Relaxed structures from a DFT study of Ru substituting for Co at the coincidence interface of B20 CoSi(001) with O-terminated α-quartz SiO2(0001)

They can include metastable forms and reference structures, such as a clean host or a free molecule. Learned potentials proposed many of the starting structures, and made any amorphous part.

A periodic cell (Co63RuSi64), relaxed in r2SCAN:
128
Lattice="0 8.7648 8.7648 8.7648 0 8.7648 8.7648 8.7648 0" pbc="T T T"
Ru 0.62 0.621 0.621
Co 5.019 5.019 0.638
Co 3.752 2.837 1.556
Co 8.103 7.181 1.578
Co 5.934 3.744 2.829
Co 1.555 3.752 2.838
Co 5.925 8.124 2.839
Si 5.065 5.886 2.878
Co 10.333 8.105 2.858
Si 9.446 10.288 2.915
Si 3.697 3.698 3.699
Co 2.828 5.935 3.745
Co 7.205 5.932 3.747
Si 8.075 8.08 3.698
Co 2.836 1.555 3.753
Co 7.199 10.325 3.758
Co 5.018 0.637 5.021
Co 0.636 5.02 5.02
Co 5.019 5.02 5.021
Co 9.4 5.021 5.019
Co 5.018 9.401 5.022
Co 9.397 9.403 5.029
Si 5.886 2.877 5.067
Si 5.887 7.258 5.071
Si 10.268 7.257 5.069
Si 10.271 11.642 5.072
Co 3.743 2.829 5.936
Co 8.123 2.838 5.926
Si 2.876 5.066 5.887
Si 7.258 5.07 5.889
Co 3.746 7.206 5.933
Co 8.124 7.213 5.937
Co 12.507 7.21 5.935
Si 7.255 9.449 5.893
Si 11.639 9.449 5.889
Co 8.125 11.593 5.937
Co 5.931 3.747 7.207
Co 10.324 3.757 7.201
Co 1.576 8.104 7.181
Co 5.935 8.125 7.214
Co 10.316 8.127 7.212
Co 14.682 8.119 7.202
Co 5.933 12.508 7.211
Co 10.317 12.506 7.211
Si 5.069 5.888 7.259
Si 9.448 5.892 7.256
Si 5.068 10.269 7.258
Si 9.448 10.27 7.26
Si 13.822 10.267 7.256
Si 9.452 14.649 7.256
Co 7.18 1.577 8.105
Si 8.08 3.697 8.077
Co 2.838 5.925 8.125
Co 7.213 5.936 8.126
Co 11.592 5.937 8.126
Si 3.697 8.076 8.081
Si 8.078 8.079 8.079
Si 12.457 8.077 8.08
Co 2.856 10.333 8.105
Co 7.21 10.317 8.128
Co 11.591 10.317 8.127
Si 8.078 12.458 8.078
Si 12.461 12.46 8.078
Co 7.201 14.683 8.12
Si 10.287 2.914 9.448
Co 5.021 5.019 9.402
Co 9.403 5.028 9.398
Si 5.891 7.255 9.45
Si 10.269 7.259 9.45
Co 5.027 9.397 9.404
Co 9.4 9.401 9.402
Co 13.775 9.4 9.405
Si 5.888 11.639 9.45
Si 10.269 11.638 9.449
Co 9.404 13.775 9.401
Si 14.648 7.255 9.453
Si 14.643 11.644 9.45
Si 10.293 15.967 9.479
Co 8.104 2.857 10.334
Si 7.256 5.069 10.27
Si 11.641 5.072 10.273
Co 3.756 7.2 10.326
Co 8.126 7.211 10.318
Co 12.506 7.21 10.319
Si 2.913 9.447 10.289
Si 7.258 9.449 10.271
Si 11.637 9.448 10.271
Si 15.966 9.478 10.294
Co 8.125 11.592 10.318
Co 12.505 11.591 10.318
Si 7.254 13.823 10.268
Si 11.648 13.822 10.273
Si 9.448 5.889 11.64
Co 5.936 8.126 11.594
Co 10.316 8.126 11.593
Si 5.071 10.272 11.643
Si 9.447 10.27 11.639
Si 13.821 10.272 11.649
Co 10.316 12.506 11.591
Co 14.694 12.509 11.598
Si 9.449 14.644 11.645
Si 13.836 14.648 11.643
Co 7.21 5.934 12.508
Si 8.076 8.079 12.459
Si 12.459 8.077 12.462
Co 7.209 10.318 12.507
Co 11.59 10.317 12.507
Si 8.076 12.462 12.46
Si 12.46 12.461 12.462
Si 16.839 12.466 12.468
Co 11.597 14.695 12.51
Si 12.467 16.84 12.467
Si 10.266 7.255 13.824
Co 9.399 9.405 13.776
Si 10.271 11.648 13.822
Si 14.647 11.642 13.837
Co 13.784 13.785 13.786
Si 14.648 16.021 13.827
Si 11.643 9.449 14.645
Si 7.254 9.453 14.649
Si 11.641 13.836 14.649
Si 16.02 13.826 14.649
Co 8.118 7.202 14.684
Co 12.508 11.598 14.695
Si 9.477 10.293 15.968
Si 13.825 14.649 16.022
Si 12.465 12.467 16.84
Si 16.8 16.8 16.801

A periodic cell (Co80O84RuSi116), relaxed in r2SCAN with the first 53 atoms held:
281
Lattice="8.7644 0 0 -4.3822 17.5288 0 0.4487 0.4788 22.386" pbc="T T T"
Si 4.961 2.106 0.055
Si 5.24 7.024 0.192
Co 1.742 8.999 0.379
Si 0.798 11.449 0.407
Si 0.875 2.585 0.453
Si -3.545 15.672 0.505
Si 0.904 15.664 0.513
Co 1.72 0.313 0.612
Co 6.08 4.742 0.554
Co 1.71 4.808 0.555
Si 0.775 6.864 0.585
Co 6.117 9.206 0.722
Co 1.696 13.531 0.729
Co 6.09 0.322 0.773
Co -2.66 13.545 0.801
Si -0.496 4.602 1.247
Si 8.269 0.207 1.279
Si -0.508 8.976 1.32
Si 3.877 13.313 1.329
Si 3.868 0.141 1.441
Co 3.057 2.437 1.383
Si 3.843 4.599 1.356
Co -1.408 6.84 1.446
Co 3.075 6.915 1.446
Si 3.875 9.056 1.356
Co -1.292 11.284 1.366
Si -0.504 13.457 1.439
Co 7.423 2.461 1.516
Co 2.893 11.208 1.535
Co -1.381 15.606 1.588
Co 3.031 15.618 1.562
Si 5.923 9.866 20.24
Si 1.779 1.91 20.289
Si 1.935 6.838 20.293
Si 1.665 12.05 20.29
Si -2.712 14.77 20.303
Si 1.408 17.558 20.334
Si 5.902 5.007 20.362
O 5.599 11.293 20.96
O 2.257 5.487 21.055
O 2.32 0.68 21.152
O 5.605 1.396 21.216
O 0.958 2.953 21.24
O -2.026 13.551 21.185
O 5.63 6.295 21.336
O 5.339 15.816 21.296
O 1.158 16.252 21.252
O 1.503 8 21.426
O 6.083 8.739 21.401
O 1.635 10.843 21.438
O 1.351 13.187 21.415
O 6.093 3.86 21.544
Si -2.283 12.115 22.076
Co 0.835 1.568 2.685
Co 5.19 1.592 2.736
Si 1.707 3.8 2.69
Si 6.035 3.795 2.654
Co 0.837 5.944 2.71
Co 5.182 5.954 2.687
Si 1.689 8.199 2.694
Si 6.039 8.172 2.729
Co 0.756 10.285 2.695
Co 5.198 10.339 2.791
Si -2.734 12.513 2.776
Si 1.661 12.566 2.792
Co 0.805 14.726 2.839
Co 5.152 14.711 2.781
Si -2.722 16.946 2.782
Si 1.687 16.943 2.812
Si -1.332 5.952 3.526
Si 3.064 5.978 3.545
Si -1.354 10.356 3.544
Si 3.051 1.591 3.558
Si 7.441 1.593 3.569
Co -0.407 3.728 3.595
Co 3.933 3.716 3.605
Co -0.442 8.097 3.62
Co 3.939 8.117 3.639
Si 3.044 10.354 3.586
Si -1.35 14.735 3.642
Si 3.041 14.733 3.632
Co -0.458 12.481 3.672
Co 3.913 12.481 3.685
Co -0.451 16.878 3.698
Co 3.942 16.888 3.673
Co 1.737 0.279 4.933
Co 6.13 0.268 4.943
Si 5.256 2.403 4.942
Co 1.757 4.634 4.874
Co 6.127 4.628 4.858
Si 0.883 6.778 4.929
Si 5.252 6.765 4.925
Co 1.734 9.031 4.889
Co 6.105 9.023 4.896
Co -2.658 13.412 4.941
Si 0.872 2.404 4.951
Si 0.857 11.164 4.964
Si 5.246 11.173 4.988
Co 1.73 13.403 4.969
Si -3.536 15.564 5.006
Si 0.866 15.567 5.029
Si -0.499 4.595 5.725
Si 3.886 4.579 5.743
Si -0.526 8.98 5.743
Si 3.856 0.219 5.836
Si 8.244 0.211 5.819
Co 3.013 2.43 5.834
Co 7.397 2.458 5.805
Co -1.376 6.819 5.768
Co 3.016 6.824 5.809
Si 3.871 8.975 5.77
Co -1.377 11.226 5.848
Si -0.509 13.374 5.806
Si 3.864 13.358 5.818
Co 2.969 11.226 5.852
Co -1.392 15.642 5.856
Co 2.994 15.618 5.873
Co 0.77 1.535 7.095
Co 5.2 1.52 7.069
Si 1.701 3.741 7.126
Co 0.834 5.899 7.066
Co 5.199 5.905 7.067
Si 1.705 8.129 7.14
Si 6.067 8.148 7.095
Co 0.815 10.244 7.071
Co 5.171 10.293 7.109
Co 0.823 14.693 7.135
Co 5.151 14.714 7.142
Si 6.09 3.728 7.171
Si -2.725 12.546 7.19
Si -2.723 16.928 7.217
Si 1.67 16.956 7.287
Si 1.648 12.49 7.354
Co 3.948 3.732 7.925
Co -0.414 3.761 7.942
Si -1.296 5.984 7.917
Co -0.441 8.09 7.937
Si 3.003 10.298 7.931
Si -1.37 14.681 7.861
Si 2.962 14.666 7.947
Si 7.396 1.532 7.983
Si 3.056 5.946 7.965
Co 3.93 8.106 8.03
Si -1.237 10.432 8.033
Co 3.907 12.483 8.006
Co -0.542 12.601 8.029
Si 3.149 1.591 8.064
Co 3.885 16.905 8.092
Co -0.458 16.857 8.181
Co 1.676 0.366 9.226
Co 6.176 4.714 9.195
Co 6.155 9.068 9.164
Co 1.678 4.609 9.264
Si 5.327 6.8 9.322
Co -2.748 13.382 9.331
Si 0.818 6.776 9.389
Co 1.75 8.954 9.376
Co 0.683 11.134 9.447
Si 5.247 11.136 9.437
Co 1.695 15.972 9.4
Si 0.774 2.43 9.511
Co 5.458 0.827 9.589
Co 1.914 13.348 9.588
Si -2.653 15.697 9.722
Co 7.183 2.656 9.849
Co 3.974 15.032 9.823
Co -0.482 14.756 9.875
Si 4.047 4.619 9.951
Si -0.499 9.134 9.994
Co 2.931 11.1 9.969
Co 3.084 2.485 10.099
Co -1.312 7 10.131
Si -0.503 4.71 10.172
Si 4.042 9.081 10.16
Si 3.171 17.526 10.2
Ru 2.993 6.693 10.31
Si -0.861 12.562 10.381
Si -0.87 17.657 10.475
Si 4.068 12.948 10.57
Si 1.689 14.764 11.262
Si 5.686 2.1 11.388
Si 1.573 10.033 11.397
Si 1.886 5.029 11.483
O 4.126 8.211 11.646
O 3.81 17.671 11.728
O 0.169 4.912 11.895
O 4.252 2.693 12.009
O 7.146 6.819 11.982
O -1.226 12.158 11.954
O 0.172 14.988 11.956
O -1.129 17.186 12.06
O 0.093 9.935 12.177
O 4.295 12.781 12.199
O 2.549 14.725 12.657
O 6.524 1.86 12.79
O 2.447 9.783 12.778
O 2.423 4.332 12.852
Si -0.714 5.955 12.934
Si -0.591 11.145 13.045
Si -0.476 16.055 13.023
Si 7.872 0.983 13.086
Si 3.578 8.686 13.12
Si 3.646 13.738 13.325
Si 3.62 3.374 13.359
O 0.356 1.905 13.563
O 0.427 6.782 13.717
O 4.754 9.366 13.947
O 0.498 11.974 13.899
O 0.625 16.788 13.928
O 7.276 4.974 13.952
O 2.961 7.446 13.951
O -1.625 10.407 14.01
O 4.779 14.657 13.972
O -1.467 15.228 13.983
O 4.727 4.231 14.127
O 2.938 2.227 14.252
O 3.134 17.508 14.299
O 2.965 12.808 14.444
Si 1.421 2.005 14.794
Si 1.609 7.066 14.771
Si 6.089 4.537 14.946
Si 6.024 9.654 14.88
Si -2.669 14.631 14.884
Si 1.767 17.061 15.033
Si 1.601 12.219 15.055
O -2.385 13.13 15.443
O 6.551 8.259 15.513
O 1.403 0.598 15.554
O 6.528 3.196 15.722
O 1.877 5.754 15.656
O 1.181 8.299 15.72
O 1.083 3.23 15.792
O 1.978 10.822 15.755
O 2.086 15.695 15.822
O 5.641 0.707 16.026
O 5.796 5.745 15.976
O 5.596 10.654 16.067
O 1.028 13.28 16.139
O -2.945 15.546 16.17
Si 1.452 4.551 16.65
Si 6.102 7.182 16.644
Si 1.47 9.584 16.645
Si 5.908 12.131 16.639
Si -3.019 17.047 16.74
Si 6.018 2.088 16.789
Si 1.472 14.652 16.891
O 4.738 7.695 17.34
O 4.537 12.631 17.325
O 0.089 10.013 17.364
O 0.124 4.94 17.485
O 4.727 2.667 17.556
O 2.718 4.347 17.626
O 0.166 15.313 17.554
O 4.365 17.173 17.569
O -1.695 17.262 17.632
O 7.291 7.031 17.731
O 2.62 9.259 17.722
O -1.661 12.002 17.73
O 7.227 1.821 17.817
O 2.61 14.329 17.993
Si 3.82 8.454 18.427
Si -0.636 10.97 18.438
Si 3.797 3.559 18.531
Si -0.526 5.984 18.535
Si 3.782 13.365 18.547
Si -0.664 16.355 18.477
Si 8.18 0.77 18.593
O 0.709 1.544 19.127
O 0.354 17.429 19.123
O 4.726 9.52 19.238
O 0.466 11.842 19.239
O 4.746 4.626 19.326
O 0.654 6.783 19.281
O 4.899 14.191 19.345
O 3.207 7.39 19.458
O -1.439 10.006 19.459
O 3.055 12.264 19.508
O -1.503 15.438 19.498
O 3.051 2.63 19.586
O 7.301 5.186 19.591
O 2.917 17.582 19.742

A periodic cell (Co80O84RuSi116), relaxed in r2SCAN with the first 53 atoms held:
281
Lattice="8.7644 0 0 -4.3822 17.5288 0 0.4487 0.4788 22.386" pbc="T T T"
Si 4.961 2.106 0.055
Si 5.24 7.024 0.192
Co 1.742 8.999 0.379
Si 0.798 11.449 0.407
Si 0.875 2.585 0.453
Si -3.545 15.672 0.505
Si 0.904 15.664 0.513
Co 1.72 0.313 0.612
Co 6.08 4.742 0.554
Co 1.71 4.808 0.555
Si 0.775 6.864 0.585
Co 6.117 9.206 0.722
Co 1.696 13.531 0.729
Co 6.09 0.322 0.773
Co -2.66 13.545 0.801
Si -0.496 4.602 1.247
Si 8.269 0.207 1.279
Si -0.508 8.976 1.32
Si 3.877 13.313 1.329
Si 3.868 0.141 1.441
Co 3.057 2.437 1.383
Si 3.843 4.599 1.356
Co -1.408 6.84 1.446
Co 3.075 6.915 1.446
Si 3.875 9.056 1.356
Co -1.292 11.284 1.366
Si -0.504 13.457 1.439
Co 7.423 2.461 1.516
Co 2.893 11.208 1.535
Co -1.381 15.606 1.588
Co 3.031 15.618 1.562
Si 5.923 9.866 20.24
Si 1.779 1.91 20.289
Si 1.935 6.838 20.293
Si 1.665 12.05 20.29
Si -2.712 14.77 20.303
Si 1.408 17.558 20.334
Si 5.902 5.007 20.362
O 5.599 11.293 20.96
O 2.257 5.487 21.055
O 2.32 0.68 21.152
O 5.605 1.396 21.216
O 0.958 2.953 21.24
O -2.026 13.551 21.185
O 5.63 6.295 21.336
O 5.339 15.816 21.296
O 1.158 16.252 21.252
O 1.503 8 21.426
O 6.083 8.739 21.401
O 1.635 10.843 21.438
O 1.351 13.187 21.415
O 6.093 3.86 21.544
Si -2.283 12.115 22.076
Co 0.838 1.566 2.686
Co 5.192 1.589 2.736
Si 1.708 3.797 2.689
Si 6.036 3.792 2.653
Co 0.838 5.941 2.709
Co 5.183 5.952 2.684
Si 1.688 8.197 2.692
Si 6.038 8.171 2.728
Co 0.755 10.284 2.693
Co 5.197 10.337 2.79
Si -2.733 12.512 2.778
Si 1.66 12.564 2.792
Co 0.805 14.724 2.842
Co 5.155 14.709 2.784
Si -2.721 16.943 2.785
Si 1.689 16.941 2.813
Si -1.331 5.947 3.524
Si 3.065 5.973 3.54
Si -1.357 10.351 3.543
Si 3.053 1.587 3.559
Si 7.446 1.588 3.568
Co -0.404 3.724 3.595
Co 3.935 3.712 3.603
Co -0.444 8.092 3.617
Co 3.939 8.113 3.636
Si 3.044 10.35 3.583
Si -1.351 14.734 3.648
Si 3.043 14.731 3.634
Co -0.461 12.479 3.673
Co 3.915 12.478 3.687
Co -0.449 16.872 3.702
Co 3.947 16.882 3.679
Co 1.743 0.273 4.939
Co 6.142 0.263 4.944
Si 5.262 2.397 4.939
Co 1.759 4.629 4.873
Co 6.131 4.622 4.857
Si 0.881 6.771 4.926
Si 5.255 6.759 4.918
Co 1.733 9.023 4.884
Co 6.098 9.017 4.898
Co -2.66 13.407 4.947
Si 0.879 2.398 4.951
Si 0.851 11.154 4.955
Si 5.242 11.167 4.993
Co 1.732 13.396 4.966
Si -3.531 15.557 5.021
Si 0.868 15.565 5.032
Si -0.495 4.588 5.726
Si 3.892 4.574 5.736
Si -0.535 8.969 5.738
Si 3.863 0.211 5.839
Si 8.255 0.205 5.828
Co 3.024 2.425 5.836
Co 7.403 2.453 5.803
Co -1.376 6.809 5.766
Co 3.018 6.818 5.798
Si 3.868 8.965 5.772
Co -1.389 11.21 5.842
Co 2.973 11.207 5.843
Si -0.518 13.362 5.811
Si 3.866 13.353 5.828
Co -1.39 15.627 5.88
Co 3.001 15.616 5.878
Co 0.811 10.221 7.05
Co 0.776 1.537 7.098
Co 5.222 1.514 7.067
Si 1.702 3.731 7.121
Co 0.84 5.891 7.063
Co 5.211 5.896 7.059
Si 1.701 8.112 7.135
Si 6.061 8.137 7.099
Co 5.159 10.276 7.116
Co 0.816 14.688 7.126
Si 6.1 3.722 7.169
Si -2.726 12.539 7.21
Co 5.154 14.706 7.159
Si -2.711 16.93 7.223
Si 1.64 12.48 7.268
Si 1.699 16.951 7.292
Co 3.958 3.736 7.919
Si 3.06 5.935 7.929
Si -1.29 5.976 7.917
Co -0.443 8.073 7.932
Si 2.988 10.282 7.936
Si -1.337 14.677 7.927
Si 7.406 1.534 7.985
Co -0.41 3.758 7.955
Co 3.908 8.059 8.045
Si -1.25 10.401 8.029
Co -0.536 12.543 8.002
Co 3.897 12.465 8.01
Si 2.951 14.675 7.955
Si 3.187 1.595 8.079
Co -0.427 16.875 8.142
Co 3.908 16.901 8.135
Co 1.704 0.394 9.222
Co 6.187 4.705 9.202
Co 6.141 9.04 9.174
Co 1.724 4.637 9.257
Si 5.317 6.782 9.325
Co -2.725 13.402 9.345
Si 0.843 6.786 9.417
Co 1.773 8.891 9.386
Co 0.676 11.035 9.399
Co 1.694 16.047 9.445
Si 0.801 2.441 9.521
Si 5.243 11.121 9.457
Co 5.405 0.874 9.599
Ru 1.718 13.312 9.617
Si -2.753 15.735 9.742
Co 3.925 15.001 9.847
Co 7.218 2.631 9.871
Si 4.054 4.66 9.927
Si -0.501 9.092 9.993
Co 2.93 11.054 9.995
Co -0.561 15.063 9.967
Co 3.106 2.519 10.105
Co -1.307 6.976 10.126
Si -0.484 4.715 10.163
Co 3 6.668 10.217
Si 4.027 9.02 10.15
Si 3.166 17.612 10.205
Si -0.729 12.715 10.361
Si -0.879 17.547 10.503
Si 4.057 12.919 10.596
Si 1.638 14.841 11.347
Si 5.668 2.118 11.396
Si 1.923 5.093 11.409
Si 1.607 9.987 11.411
O 4.045 8.051 11.577
O 3.807 17.703 11.741
O 0.23 4.939 11.882
O -1.144 12.243 11.909
O 4.242 2.716 12.019
O 7.147 6.787 11.985
O 0.148 15.081 12.072
O -1.155 17.281 12.143
O 0.126 9.996 12.174
O 4.287 12.805 12.227
O 2.56 14.786 12.699
O 6.526 1.9 12.793
O 2.543 4.518 12.797
O 2.46 9.667 12.789
Si -0.665 5.968 12.929
Si -0.559 11.218 13.015
Si 7.874 1.022 13.095
Si 3.615 8.58 13.078
Si -0.501 16.162 13.119
Si 3.652 3.476 13.344
Si 3.651 13.778 13.347
O 0.357 1.95 13.573
O 0.477 6.834 13.672
O 4.846 9.283 13.806
O 0.523 12.027 13.896
O 7.374 4.983 13.98
O 3.032 7.379 13.985
O -1.618 10.484 13.964
O 4.8 14.693 13.971
O 0.614 16.901 13.999
O 4.806 4.282 14.094
O -1.468 15.33 14.095
O 2.915 2.382 14.253
O 3.145 17.556 14.32
O 2.98 12.852 14.476
Si 1.427 2.04 14.8
Si 1.643 7.053 14.766
Si 6.036 9.686 14.806
Si 6.148 4.579 14.946
Si -2.684 14.679 14.932
Si 1.611 12.251 15.068
Si 1.789 17.114 15.079
O 1.491 0.6 15.502
O 6.583 8.335 15.522
O -2.384 13.177 15.47
O 1.843 5.714 15.627
O 6.547 3.243 15.749
O 1.234 8.29 15.717
O 1.968 10.84 15.751
O 2.093 15.723 15.832
O 1.048 3.195 15.865
O 5.843 5.808 15.945
O 5.522 10.699 15.953
O 5.697 0.746 16.099
O 1.03 13.305 16.155
O -3.022 15.572 16.221
Si 6.121 7.241 16.633
Si 1.485 9.589 16.638
Si 5.885 12.13 16.613
Si 1.416 4.551 16.668
Si -3.037 17.097 16.729
Si 6.016 2.156 16.827
Si 1.472 14.681 16.898
O 4.738 7.721 17.319
O 4.527 12.627 17.327
O 0.099 9.991 17.365
O 4.682 2.727 17.52
O 0.082 4.975 17.47
O 0.16 15.348 17.547
O 4.315 17.307 17.487
O 2.669 4.389 17.67
O 7.284 7.083 17.748
O 2.63 9.284 17.725
O -1.681 11.94 17.695
O -1.733 17.279 17.659
O 7.183 1.936 17.917
O 2.611 14.35 18.001
Si 3.821 8.46 18.422
Si -0.634 10.951 18.431
Si 3.77 3.588 18.538
Si -0.542 6.016 18.537
Si 3.778 13.373 18.546
Si -0.68 16.373 18.482
Si 8.152 0.832 18.595
O 0.705 1.555 19.134
O 0.338 17.443 19.134
O 4.729 9.52 19.238
O 0.463 11.836 19.235
O 4.736 4.637 19.333
O 0.651 6.789 19.285
O 4.9 14.194 19.342
O 3.202 7.392 19.446
O -1.434 9.998 19.465
O 3.051 12.272 19.506
O -1.501 15.436 19.499
O 3.051 2.63 19.586
O 7.292 5.202 19.586
O 2.911 17.581 19.722

A periodic cell (Co80O84RuSi116), relaxed in r2SCAN with the first 53 atoms held:
281
Lattice="8.7644 0 0 -4.3822 17.5288 0 0.4487 0.4788 22.386" pbc="T T T"
Si 4.961 2.106 0.055
Si 5.24 7.024 0.192
Co 1.742 8.999 0.379
Si 0.798 11.449 0.407
Si 0.875 2.585 0.453
Si -3.545 15.672 0.505
Si 0.904 15.664 0.513
Co 1.72 0.313 0.612
Co 6.08 4.742 0.554
Co 1.71 4.808 0.555
Si 0.775 6.864 0.585
Co 6.117 9.206 0.722
Co 1.696 13.531 0.729
Co 6.09 0.322 0.773
Co -2.66 13.545 0.801
Si -0.496 4.602 1.247
Si 8.269 0.207 1.279
Si -0.508 8.976 1.32
Si 3.877 13.313 1.329
Si 3.868 0.141 1.441
Co 3.057 2.437 1.383
Si 3.843 4.599 1.356
Co -1.408 6.84 1.446
Co 3.075 6.915 1.446
Si 3.875 9.056 1.356
Co -1.292 11.284 1.366
Si -0.504 13.457 1.439
Co 7.423 2.461 1.516
Co 2.893 11.208 1.535
Co -1.381 15.606 1.588
Co 3.031 15.618 1.562
Si 5.923 9.866 20.24
Si 1.779 1.91 20.289
Si 1.935 6.838 20.293
Si 1.665 12.05 20.29
Si -2.712 14.77 20.303
Si 1.408 17.558 20.334
Si 5.902 5.007 20.362
O 5.599 11.293 20.96
O 2.257 5.487 21.055
O 2.32 0.68 21.152
O 5.605 1.396 21.216
O 0.958 2.953 21.24
O -2.026 13.551 21.185
O 5.63 6.295 21.336
O 5.339 15.816 21.296
O 1.158 16.252 21.252
O 1.503 8 21.426
O 6.083 8.739 21.401
O 1.635 10.843 21.438
O 1.351 13.187 21.415
O 6.093 3.86 21.544
Si -2.283 12.115 22.076
Co 0.834 1.568 2.687
Co 5.189 1.589 2.74
Si 1.705 3.799 2.69
Si 6.033 3.792 2.655
Co 0.836 5.944 2.709
Co 5.182 5.953 2.685
Si 1.688 8.2 2.692
Si 6.038 8.172 2.728
Co 0.756 10.286 2.693
Co 5.198 10.339 2.789
Si -2.733 12.513 2.777
Si 1.662 12.566 2.792
Co 0.806 14.726 2.841
Co 5.155 14.711 2.782
Si -2.72 16.946 2.785
Si 1.687 16.943 2.814
Si -1.333 5.951 3.525
Si 3.063 5.977 3.541
Si -1.354 10.354 3.543
Si 3.049 1.591 3.561
Si 7.439 1.593 3.571
Co -0.409 3.727 3.596
Co 3.931 3.716 3.605
Co -0.445 8.097 3.617
Co 3.938 8.117 3.635
Si 3.044 10.353 3.584
Si -1.349 14.735 3.645
Si 3.044 14.732 3.632
Co -0.458 12.479 3.67
Co 3.915 12.479 3.686
Co -0.45 16.878 3.706
Co 3.946 16.889 3.676
Co 1.736 0.281 4.938
Co 6.13 0.269 4.949
Si 5.251 2.402 4.949
Co 1.752 4.637 4.873
Co 6.124 4.629 4.858
Si 0.879 6.78 4.924
Si 5.252 6.765 4.918
Co 1.731 9.03 4.886
Co 6.102 9.021 4.897
Co -2.654 13.406 4.946
Si 0.869 2.406 4.953
Si 0.86 11.162 4.962
Si 5.245 11.168 4.989
Co 1.738 13.399 4.971
Si -3.531 15.562 5.01
Si 0.871 15.565 5.034
Si -0.504 4.598 5.726
Si 3.884 4.582 5.739
Si -0.528 8.979 5.741
Si 3.851 0.221 5.849
Si 8.248 0.221 5.818
Co 3.009 2.438 5.839
Co 7.39 2.461 5.81
Co -1.378 6.82 5.764
Co 3.014 6.83 5.798
Si 3.868 8.974 5.768
Co -1.377 11.216 5.845
Si -0.499 13.356 5.803
Si 3.87 13.351 5.822
Co 2.974 11.218 5.851
Co -1.391 15.626 5.863
Co 3.004 15.614 5.872
Co 5.197 1.534 7.084
Co 0.765 1.553 7.104
Si 1.688 3.754 7.12
Co 0.83 5.912 7.061
Co 5.201 5.909 7.06
Si 1.697 8.129 7.138
Si 6.059 8.141 7.095
Co 0.818 10.244 7.068
Co 5.166 10.278 7.113
Co 0.84 14.663 7.133
Co 5.162 14.7 7.145
Si 6.084 3.731 7.175
Si -2.726 12.519 7.19
Si -2.74 16.939 7.228
Si 1.714 16.971 7.274
Si 1.664 12.477 7.359
Co 3.937 3.751 7.929
Si -1.296 5.996 7.917
Si 3.05 5.954 7.928
Co -0.447 8.091 7.935
Si 2.998 10.285 7.935
Si -1.371 14.613 7.851
Si 2.993 14.662 7.947
Si 7.397 1.547 8.003
Co -0.42 3.785 7.953
Co 3.904 8.072 8.042
Si -1.24 10.406 8.028
Co 3.918 12.463 8.015
Co -0.528 12.564 8.03
Si 3.111 1.636 8.086
Co 3.889 16.919 8.089
Ru -0.456 16.827 8.29
Co 6.178 4.73 9.2
Co 6.146 9.042 9.171
Co 1.628 0.404 9.27
Co 1.708 4.672 9.255
Si 5.313 6.803 9.326
Co -2.727 13.346 9.336
Si 0.836 6.813 9.425
Co 1.776 8.917 9.392
Si 5.251 11.107 9.448
Co 1.765 15.952 9.408
Si 0.765 2.477 9.531
Co 0.688 11.1 9.473
Co 1.956 13.355 9.578
Co 5.531 0.852 9.652
Si -2.567 15.691 9.694
Co 4.052 15.037 9.81
Co 7.2 2.696 9.865
Si 4.047 4.692 9.926
Co -0.393 14.591 9.861
Si -0.494 9.117 9.991
Co 2.949 11.082 9.975
Co 3.038 2.565 10.139
Co -1.311 6.997 10.134
Si 4.026 9.032 10.145
Si -0.491 4.745 10.175
Co 2.993 6.691 10.222
Si 3.218 17.515 10.229
Si -0.894 12.464 10.401
Si 3.496 0.291 10.535
Si 4.083 12.946 10.56
Si 1.694 14.763 11.266
Si 5.718 2.133 11.421
Si 1.919 5.109 11.412
Si 1.589 10.013 11.413
O 4.047 8.075 11.577
O 3.836 17.682 11.762
O 0.228 4.958 11.892
O 0.174 15.018 11.94
O 4.289 2.771 12.015
O 7.143 6.8 11.992
O -1.247 12.095 11.983
O -1.129 17.224 12.076
O 0.15 9.918 12.249
O 4.289 12.764 12.191
O 2.542 14.701 12.664
O 6.546 1.887 12.826
O 2.546 4.531 12.798
O 2.525 9.764 12.756
Si -0.672 5.98 12.94
Si -0.462 16.081 13.017
Si 7.892 1.004 13.111
Si 3.628 8.63 13.072
Si -0.546 11.137 13.082
Si 3.662 3.496 13.343
Si 3.662 13.732 13.32
O 0.37 1.94 13.575
O 0.471 6.839 13.687
O 4.882 9.295 13.802
O 0.544 12.022 13.879
O 4.807 14.666 13.925
O 0.654 16.808 13.912
O 7.362 4.997 13.991
O 3.012 7.446 13.98
O -1.443 15.251 13.987
O 4.793 4.306 14.121
O -1.539 10.419 14.1
O 2.928 2.377 14.226
O 3.158 17.534 14.33
O 3.009 12.818 14.471
Si 1.443 2.052 14.796
Si 1.64 7.075 14.77
Si 6.04 9.653 14.857
Si -2.661 14.651 14.867
Si 6.149 4.565 14.961
Si 1.777 17.081 15.038
Si 1.631 12.236 15.059
O -2.393 13.153 15.441
O 1.497 0.627 15.522
O 1.874 5.739 15.629
O 6.556 8.285 15.551
O 6.546 3.206 15.724
O 1.21 8.291 15.736
O 1.975 10.824 15.746
O 1.067 3.227 15.837
O 2.085 15.712 15.827
O 5.639 0.725 16.029
O 5.851 5.759 16.004
O 5.507 10.676 15.987
O 1.049 13.289 16.146
O -2.965 15.579 16.139
Si 1.479 9.59 16.648
Si 5.882 12.125 16.606
Si 1.437 4.57 16.659
Si 6.106 7.203 16.671
Si -3.01 17.08 16.712
Si 6.007 2.111 16.791
Si 1.477 14.666 16.896
O 4.717 7.693 17.335
O 4.528 12.635 17.32
O 0.097 10.004 17.369
O 4.699 2.701 17.522
O 0.1 4.986 17.465
O 4.356 17.243 17.507
O 0.164 15.321 17.553
O -1.708 17.26 17.642
O 2.691 4.383 17.655
O 2.624 9.283 17.734
O -1.681 11.954 17.689
O 7.193 1.854 17.849
O 7.271 7.075 17.785
O 2.615 14.348 18
Si 3.816 8.459 18.43
Si -0.638 10.965 18.432
Si 3.783 3.574 18.529
Si -0.537 6.006 18.546
Si 3.78 13.371 18.545
Si -0.668 16.358 18.48
Si 8.168 0.791 18.583
O 0.701 1.547 19.132
O 0.347 17.434 19.128
O 4.732 9.519 19.234
O 0.459 11.846 19.237
O 4.745 4.628 19.326
O 0.653 6.789 19.287
O 4.902 14.191 19.342
O 3.205 7.395 19.459
O -1.436 10.008 19.464
O 3.051 12.269 19.503
O -1.5 15.435 19.501
O 3.048 2.628 19.577
O 7.302 5.183 19.594
O 2.913 17.574 19.723
